Simulation summary

Ti₂Se₃ in #167; r2SCAN+SOC; density of states within about 0.2 eV of the Fermi energy: 0.593 states/eV per atom
In₈As₃Sb₅ in #8; N12; formation energy from the elements: -0.07 eV per atom
H4NI in P4/nmm, sheet, 2 layers; BEEF-vdW; harmonic average of the effective mass of holes over crystal directions: 6.061 m_e
Mn₃Sn (0001) in #194, 8.5 Å thick film; DFT-PBEsol; surface energy γ: 1.95 J m⁻²
TiRhPdGa in I-4m2; optB86b-vdW; density of states within about 0.4 eV of the Fermi energy: 0.604 states/eV per atom
CuAlTe2 in I-42d, Pd substituting for Al, 1 in 8; DFT (LDA); calculated maximum bandgap in the neighbourhood of the Fermi energy: 0.690 eV; calculated ε(lowest unoccupied) − ε(highest occupied): 0.000 eV; vs lab value: undoped CuAlTe2 (chalcopyrite, I-42d): band gap 2.06 eV (300 K)
HgIn2PbCl4 in C2/m; PET-OMat-S+D3(BJ) (machine-learned potential); average volume per atom: 29.5 Å^3/atom
BaMg₈Al₄ in #139; DFT-HSE06; density of states within about 0.4 eV of the Fermi energy: 0.329 states/eV per atom
Y₈C₃NSe₄ in #166, Te_Se defect (site 1 of 2), site fraction 1/8; r2SCAN+D3(BJ)-ATM; density of states within about 0.4 eV of the Fermi energy: 0.172 states/eV per atom
ScNi6P4 in P-6m2, neutral Ni vacancy (4-fold site), 33-atom cell; TASK; density of states within about 0.4 eV of the Fermi energy: 0.487 states/eV per atom
Sn₂Ge₃Se₄Te (010) in #8, 6.1 Å thick film; DFT-r2SCAN; valence band maximum below the vacuum level: 5.01 eV
Ba₂CuAu₃P₈ in #5; MACE-MPA-0 (machine-learned potential); average volume per atom: 23.1 Å^3/atom
WPt₅ in #65; PET-MAD-S 1.6 (machine-learned potential); average volume per atom: 15.3 Å^3/atom
BaTiO3 in P21/m, (001) surface, 6.3 Å film; DFT-HSE06; surface energy γ: 0.38 J m⁻²
Cu₂CdSiSe₃Te in #8; DFT-HSE06; calculated bandgap: 1.41 eV
TiMo₃S₂Se₆ in #156, Cr_Mo defect (site 2 of 3), site fraction 1/12; BEEF-vdW; density of states within about 0.4 eV of the Fermi energy: 0.181 states/eV per atom